First-principles data

Within HSE06-D3//r2SCAN+rVV10, CH3 adsorbate on the (101) surface of α-cristobalite SiO2 with a single silanol coverage of 4.9 per nm² (molecular adsorption, coverage 0.61 nm⁻²) (remark: the same calculation in r2SCAN+rVV10 missed its lab check) is found to have an adsorption energy (negative if bound) of -0.25 eV.
Within rev-vdW-DF2//r2SCAN+rVV10, S(ads) on amorphous Al2O3, OH coverage 7.2 groups/nm² (0.90 adsorbates per nm²) (remark: not checked against measurements; one small patch, and a learned potential made the glass; the surface is metastable, as it has a lower form; at best metastable, as a reacted form is lower in r2SCAN+rVV10) is found to have an adsorption energy (negative if bound) of -1.71 eV.
SiH3N(C(CH3)(NCH(CH3)2))(CH(CH3)2)* on Co/Si-terminated CoSi2(110) was studied in rev-vdW-DF2 (remark: this method missed its lab check; some starts fell apart, so it may be short-lived), where its adsorption energy (negative if bound) equals -0.70 eV and its formation energy (against CH4(g), NH3(g), SiH4(g) and H2(g)) equals 5.77 eV.
Within r2SCAN+rVV10, MoO2Cl2 on hydroxyl-covered monoclinic HfO2 (-111) with μ1-OH, bridging OH and H2O densities of 2.3, 2.3 and 2.3 nm⁻², respectively (molecular adsorption, coverage 0.76 nm⁻²) (remark: not checked against measurements; a bond of the surface opens) is found to have an adsorption energy (negative if bound) of -2.31 eV.
XeF2 adsorbed on β-Si3N4(0001) with 6.0 OH and 6.0 NH per nm² (coverage 0.67 per nm², intact) was studied in rev-vdW-DF2//r2SCAN+rVV10 (remark: not checked against measurements; the surface is metastable, as it has a lower form; at best metastable, as a reacted form is lower in r2SCAN+rVV10), where its adsorption energy (negative if bound) equals -0.38 eV.
Within CCSD(T)-corrected RPA+rSE//r2SCAN+rVV10, H2S on 4H-SiC(0001) terminated by one OH group per surface Si atom (molecular adsorption, coverage 1.02 nm⁻²) (remark: not checked against measurements; an idealized termination) is found to have an adsorption energy (negative if bound) of -0.20 eV.
Within r2SCAN+rVV10, Mo(C6H6)2 adsorbed on the clean m-WO3(001) surface (molecular adsorption, coverage 0.92 nm⁻²) (remark: not checked against measurements; the gap nearly closes, so it's sensitive to the cell and method) is found to have an adsorption energy (negative if bound) of -2.03 eV.
Within r2SCAN+rVV10//rev-vdW-DF2, Al(CH3CH(CH2)CH3)2(CH3CH(CH3)O) adsorbed on Al-terminated γ-TiAl(110) (remark: the same calculation in rev-vdW-DF2 missed its lab check; some starts fell apart, so it may be short-lived; the slab's lower magnetic state isn't used) is found to have an adsorption energy (negative if bound) of -2.27 eV and a formation energy (against Al(s), CH4(g), H2O(g) and H2(g)) of 5.10 eV.
Within HSE06-D3//r2SCAN+rVV10, dicobalt hexacarbonyl tert-butylacetylene adsorbed on hydroxylated monoclinic ZrO2(-111), with 4.5 bridging OH per nm² (coverage 0.75 per nm², intact) (remark: not checked against measurements; at best metastable, as a reacted form is lower in r2SCAN+rVV10) is found to have an adsorption energy (negative if bound) of -1.38 eV.
Within vdW-DF2, CH4 on H-precovered Ru(0001) at one monolayer, H in fcc hollows (molecular adsorption, coverage 0.99 nm⁻²) (remark: not checked against measurements) is found to have an adsorption energy (negative if bound) of -0.13 eV.
HOAc on a clean TiN(100) surface (molecular adsorption, coverage 0.86 nm⁻²) was studied in RPA@PBEsol//r2SCAN+rVV10 (remark: not checked against measurements; the program warned about an electronic state), where its adsorption energy (negative if bound) equals -0.92 eV.
atomic iodine on the bare Cu(111) surface (1.14 adsorbates per nm²) was studied in RPBE (remark: the same calculation in r2SCAN+rVV10 missed its lab check), where its adsorption energy (negative if bound) equals -2.32 eV and its adsorption energy (against half a free I2 molecule) equals -1.32 eV.
Within r2SCAN+rVV10//rev-vdW-DF2, NH3 adspecies on the Al termination of Al3Ti(110) (remark: the same calculation in rev-vdW-DF2 missed its lab check) is found to have an adsorption energy (negative if bound) of -0.92 eV.
SiCl2I2 adsorbate on Si-terminated RhSi(011) with the MnP structure (lattice axes b < a < c) was studied in r2SCAN+rVV10//rev-vdW-DF2 (remark: the same calculation in rev-vdW-DF2 missed its lab check), where its adsorption energy (negative if bound) equals -0.89 eV and its formation energy (against HCl(g), SiH4(g), HI(g) and H2(g)) equals -3.87 eV.
Within optB88-vdW//rev-vdW-DF2, CoF2 adsorbed on Co(0001) (remark: the same calculation in rev-vdW-DF2 missed its lab check) is found to have an adsorption energy (negative if bound) of -2.76 eV and a formation energy (against Co(s), HF(g) and H2(g)) of -0.52 eV.
Within HSE06-D3//r2SCAN+rVV10, HfCl4 adsorbed on fluorinated bixbyite Y2O3(111), with 9.3 F per nm² (coverage 0.52 per nm², intact) (remark: not checked against measurements; one of several forms of this termination) is found to have an adsorption energy (negative if bound) of -2.90 eV.
BuNH2 adsorbed on amorphous Si2N2O with 1.7 NH2, 3.4 OH and 3.4 NH per nm² (coverage 0.85 per nm², intact) was studied in RPBE-D3//r2SCAN+rVV10 (remark: not checked against measurements; one small patch, and a learned potential made the glass; the surface is metastable, as it has a lower form), where its adsorption energy (negative if bound) equals -0.90 eV.
H2O on a fluorinated rutile GeO2(110) slab with 5.6 terminal and 5.6 bridging F per square nanometre (molecular adsorption, coverage 0.93 nm⁻²) was studied in rev-vdW-DF2//r2SCAN+rVV10 (remark: not checked against measurements; depends on the slab's thickness), where its adsorption energy (negative if bound) equals -0.28 eV.
HN(CH3)2 adsorbed on Al/Ni-terminated NiAl(110) was studied in rev-vdW-DF2 (remark: this method missed its lab check), where its adsorption energy (negative if bound) equals -1.11 eV and its formation energy (against CH4(g), NH3(g) and H2(g)) equals 0.78 eV.
AlMe2Cl adsorbed on Si(100)-(2×1), with one F on each dimer atom (coverage 0.85 per nm², intact) was studied in RPA@PBEsol//r2SCAN+rVV10 (remark: not checked against measurements; counts from the monomer, though the vapour can be largely dimers; at best metastable, as a reacted form is lower in r2SCAN+rVV10), where its adsorption energy (negative if bound) equals -0.69 eV.
SiBr2 adsorbed on C49 TiSi2(021) with Si termination (a < c < b setting) was studied in r2SCAN+rVV10//rev-vdW-DF2 (remark: the same calculation in rev-vdW-DF2 missed its lab check; some starts fell apart, so it may be short-lived), where its adsorption energy (negative if bound) equals -2.56 eV and its formation energy (against HBr(g), SiH4(g) and H2(g)) equals -2.50 eV.
Within r2SCAN+rVV10, Pt(MeCp)Me3 adsorbed on bare Pt(111) (molecular adsorption, coverage 0.94 nm⁻²) (remark: this method missed its lab check; partly dissociated, with a bond stretched by over 18%) is found to have an adsorption energy (negative if bound) of -1.66 eV.
methanol vapor adsorbed on unpassivated Ta(110) (molecular adsorption, coverage 0.81 nm⁻²) was studied in rev-vdW-DF2 (remark: the same calculation in r2SCAN+rVV10 missed its lab check; at best metastable, as a reacted form is lower in r2SCAN+rVV10), where its adsorption energy (negative if bound) equals -0.91 eV.
WF6 adsorbate on the (010) face of fluorinated β-Ga2O3, 2.9 terminal F/nm² and 8.7 bridging F/nm² (molecular adsorption, coverage 0.73 nm⁻²) was studied in ωB97M-V//r2SCAN+rVV10 (remark: not checked against measurements; the surface is metastable, as it has a lower form), where its adsorption energy (negative if bound) equals -1.02 eV.